According to PBEsol ΔSCF on r²SCAN+rVV10 geometries, a C atom (in C5H7NiO2; bonded to O and 2 C; one of 2 alike) of the adsorbed product of the step Si-H* + Ni(acac)2 → Si-Ni(acac)* + Hacac on Si(100)-(2×1), with one H on each dimer atom (coverage 0.85 per nm²) (remark: not checked against measurements; the product may have lower forms; less sure, as electrons probably drifted into a level that the hole pulls down) has a core-level C 1s binding-energy shift (relative to C bonded to O and 2 C in gaseous Ni(acac)2) of -1.14 eV.
At the RPBE level, diffusion of the pair of substitutional Si and a vacancy on Ti sites along the Σ5 (001) twist grain boundary in rock-salt TiN (remark: not checked against measurements) shows an energy of the defect at the boundary minus that of the same defect in bulk TiN of -2.00 eV.